Simulation summary

Formula	Symmetry	Theory	Volume [Å³ per atom]
Cd2HgO3	R-3m	MACE-MPA-0 (machine-learned potential)	15.8